## CdInAlO4 (R3m), Pb substituting for In, under +1.5% of biaxial strain in the (0001) plane (on the ordered crystal's own axes), 1 in 4
SevenNet-0 (machine-learned potential) results
substitution energy: 2.2 eV

## HfSSe (P3m1), Bi replacing Hf (site 4 of 5), 1 in 15
PET-OMAD-S+D3(BJ) (machine-learned potential) results
substitution energy: 3.9 eV

## SiC (carborundum) (Imm2), Al replacing Si, under -3% of biaxial strain in the (110) plane, 1 in 16
DFT-LDA results
remark: doubtful: it includes the strain energy of another functional's geometry
substitution energy: 2.0 eV

## WGeSi (I4mm), Sn substituting for Ge, 1 in 9
MACE-MPA-0 (machine-learned potential) results
substitution energy: 1.3 eV

## PtNi3Al4 (P4/mmm), Cu replacing Ni (site 1 of 2), 1 in 12
SevenNet-0 (machine-learned potential) results
substitution energy: 0.7 eV

## CdSiN2 (R3m), O replacing N (4-fold site), 1 in 14
DFT (PBE) results
substitution energy: -3.3 eV

## SrAl4 (I4/mmm), La substituting for Sr, 1 in 5
PET-OMat-S (machine-learned potential) results
substitution energy: -0.6 eV

## Ta3CN2 (R32), Ti replacing Ta, 1 in 12
DFT (PBEsol) results
substitution energy: -0.1 eV

## Sr3CdF8 (Pm-3m), Hg substituting for Cd, 1 in 4
PBE+D3(BJ) results
remark: doubtful: it includes the strain energy of another functional's geometry
substitution energy: 2.2 eV

## TaMo4 (I4/m), Zr replacing Ta, 1 in 5
MACE-MPA-0 (machine-learned potential) results
substitution energy: 0.5 eV

## Zr3Ge3N8 (R3), C replacing N (next to 3 Ge), 1 in 16
LAK results
remark: doubtful: it includes the strain energy of another functional's geometry
substitution energy: 1.8 eV

## BN (boron nitride), Sn replacing B in a sheet, under +1.6% of biaxial strain in its plane, 1 in 16
MACE-MPA-0 (machine-learned potential) results
substitution energy: 3.8 eV

## TiO2 (Pnma), Pd substituting for Ti, 1 in 8
WC results
remark: doubtful: it includes the strain energy of another functional's geometry
substitution energy: 10.2 eV

## ordered Ge0.125Si0.875 (Pm), P replacing Ge, 1 in 4
PET-OMAD-S (machine-learned potential) results
substitution energy: -0.1 eV

## Hf3Ge2 (P4/mbm), Al replacing Ge, 1 in 12
LAK results
remark: doubtful: it includes the strain energy of another functional's geometry
substitution energy: 0.7 eV

## ordered Ge0.2Si0.8C (P3m1), Bi replacing Si (site 2 of 4), 1 in 16
DFT (PBE) results
substitution energy: 6.0 eV

## NaAlSTe (Pmm2), Bi replacing Te, 1 in 8
DFT (PBEsol) results
substitution energy: 1.2 eV

## C15 NbCr2, Mn replacing Cr, 1 in 16
DFT (PBE) results
substitution energy: -0.1 eV

## GeSb2S4 (R3m), Mg replacing Sb (site 1 of 2), 1 in 8
DFT-LDA results
substitution energy: -2.5 eV

## ordered TaMoS2.5Te1.5 (Cm), Cl replacing S (site 3 of 5), 1 in 10
vdW-DF-C09 results
remark: doubtful: it includes the strain energy of another functional's geometry
substitution energy: -0.3 eV

## ScNi2 (Fd-3m), Ca replacing Sc, 1 in 8
r2SCAN meta-GGA results
substitution energy: 1.3 eV

## cubic disilver oxide (Pn-3m), F replacing O, 1 in 8
r2SCAN meta-GGA results
remark: doubtful
substitution energy: -0.4 eV

## ordered Sn0.5Si0.5C (P3m1), Sb replacing Sn (site 1 of 2), 1 in 8
PBEsol+D3(BJ) results
remark: doubtful: it includes the strain energy of another functional's geometry
substitution energy: 1.6 eV

## Li2MgSi (P-43m), Zn replacing Li (site 1 of 3), 1 in 16
DFT (PBEsol) results
remark: doubtful
substitution energy: 0.8 eV